Computed values

- In2NAs (space group P3m1, trigonal): DFT (PBE) lowest optical phonon at the zone centre (negative if imaginary) 32.00 cm⁻¹
- ScInGa2O6 (space group R3, rhombohedral), (0001) plane strained biaxially by -0.75%: r2SCAN meta-GGA lattice constant a 5.186 Å, lattice constant c 13.90 Å, density 6.081 g/cm³, mean distance to the nearest neighbour 1.966 Å, shortest distance from In to its first shell of neighbours 2.105 Å, longest distance from In to its first shell of neighbours 2.246 Å
- GaN: PBE+D3 mean electronic relative permittivity 5.969, long-wavelength refractive index (mean over directions) 2.443 [measured: electronic permittivity 5.35 (wurtzite, high-frequency), refractive index 2.33 (hexagonal, at 1240 nm, at 1 eV)]
- Bi2ScAlO6 (space group P4/mmm, tetragonal), external pressure of 2 GPa: GLLB-SC computed smallest direct gap 3.062 eV
- TaTi2MoCN3 (space group P3m1, trigonal): SevenNet-l3i5 (machine-learned potential) elastic constant C44 57.58 GPa
- TiWO5 (space group I4mm, tetragonal): r2SCAN meta-GGA volume 17.3 Å³/atom
- Ti3ScN (space group Pm-3m, cubic), external pressure of 1.5 GPa: DFT (PBE) density of states within about 0.2 eV of the Fermi level 1.124 states/eV per atom
- Hf3CN2 (space group Fmmm, orthorhombic): PET-OMat-S (machine-learned potential) volume 12.0 Å³/atom
- Zn3PAs (space group Cmme, orthorhombic), external pressure of 8 GPa: r2SCAN meta-GGA longest distance from P to its first shell of neighbours 2.387 Å, change in volume -8.392 %
- TiTaNb2N4 (space group R-3m, rhombohedral): DFT (PBEsol) volume 10.2 Å³/atom
- Si2GeO6 (space group C222, orthorhombic), (001) plane strained biaxially by -2.4%: SCAN computed band gap 5.18 eV
- TaSbO5 (space group Pm, monoclinic): DFT (PBE) lowest optical phonon at the zone centre (negative if imaginary) 55.83 cm⁻¹
- ordered PbHf0.5Ti0.5O3 (space group Pmm2, orthorhombic), -2% strain applied along the [010] axis: SevenNet-l3i5 (machine-learned potential) energy relative to the unstrained cell 2.792 meV/atom, uniaxial stress, positive in tension -3.002 GPa
- VRe2Sn (space group Ama2): MACE-MPA-0 (machine-learned potential) (remark: without LO-TO splitting) highest zone-center phonon 268 cm-1
- Ca2SnPBr3 (space group P4/mmm, tetragonal): DFT (PBEsol) volume 28.6 Å³/atom
- YCuOS (space group Pmm2, orthorhombic), (001) plane strained biaxially by +1.6%: DFT (PBEsol) lattice constant a 3.880 Å, lattice constant b 4.301 Å, lattice constant c 4.028 Å, density 4.954 g/cm³, mean distance to the nearest neighbour 2.181 Å, shortest distance from S to its first shell of neighbours 2.352 Å